rearranged form of fluorinated β-Ga2O3(010), with terminal F and bridging F, recoil ejection of F from the surface, 6.078 eV recoil of the topmost F atom (1 F-Ga bond to the surface) at 25° to the outward normal, random open azimuth, 1.37 nm² supercell, 0 K, one trajectory | r2SCAN molecular dynamics | normal translational energy En of F at time 8.54 fs 3.14 eV | normal translational energy En of F at time 17.94 fs 1.55 eV | normal translational energy En of F at time 35.38 fs 0.64 eV | normal translational energy En of F at time 58.34 fs 0.35 eV